Simulation summary

Q: What does r2SCAN give for N substituting for O, with H added, near the a-HfO2/a-InGa3Zn2O8 interface (6.4 Å into the amorphous InGa3Zn2O8 from interface 1) (remark: one site in one model; the passivant doesn't stay bonded at the defect; includes a wider rearrangement of the stack; its depth differs with its charge; the same calculation in HSE06 missed its lab check)?
A: The Fermi level above the amorphous InGa3Zn2O8 VBM at which charge states +2 and 0 have equal formation energy is 0.18 eV.

Task: estimate the HISS result for V_Ga in the near-interface region of an amorphous Al2O3/amorphous InGa3Zn2O8 heterostructure (2.2 Å into the amorphous InGa3Zn2O8 from interface 1) (remark: one site in one model; the same calculation in HSE06 missed its lab check).
Answer: Fermi level above the amorphous InGa3Zn2O8 VBM at which charge states +2 and +1 have equal formation energy 1.44 eV